* tetragonal AuGaTe2 in #122, +1.2% uniaxial strain along [110]: LDA elastic strain energy 0.792 meV/atom, stress along the uniaxial loading direction (positive for tension) 0.759 GPa